DFT results

## intermetallic TiMo2 in P-3m1
revTPSS results
formation energy: -0.12 eV per atom

## Be2PF in R-3m
r²SCAN+rVV10 results
density: 2.19 g/cm³
energy above competing phases: 146 meV/atom
cohesive energy: 4.43 eV/atom

## intermetallic Ca3La3In2 in R-3m, (10-11) slab
r2SCAN results
surface energy: 0.70 J/m²

## Zn2AuInTe4 (zinc gold indium telluride) in I-42m, temperature: 300
Boltzmann equation in PBEsol results
mean lattice thermal conductivity at 300 K by the Boltzmann equation in PBEsol: 1.79 W/(m K)
lattice thermal conductivity in its worst direction at 300 K by the Boltzmann equation in PBEsol: 1.56 W/(m K)
ratio of the best direction's lattice thermal conductivity to the worst's at 300 K by the Boltzmann equation in PBEsol: 1.22
mean width of the phonons, as a share of their frequency, at 300 K by the Boltzmann equation in PBEsol: 2.81 %
share of the lattice thermal conductivity that is tunnelling between modes at 300 K by the Boltzmann equation in PBEsol: 4.47 %

## Ca4MgAl10C10 (calcium magnesium aluminum carbide) in C2/m
r²SCANh results
net magnetic moment: 0.00 μB per atom

## CsPdTe in Pnma
r2SCAN results
shear modulus: 9 GPa
Young's modulus: 23 GPa

## SbAsTe3 in C2/m, (401) surface
r²SCAN+rVV10 results
surface energy: 0.22 J/m²

## BeSiO3 in Ibam, (001) slab
r2SCAN results
surface energy: 1.38 J/m²